DFT results

Ti<sub>6</sub>CrSb<sub>2</sub> in Amm2, +1% [001] uniaxial strain
functional: PBEsol
largest Sb–ligand distance in the first coordination shell: 2.834 Å
average strain perpendicular to the loading direction: -0.417 %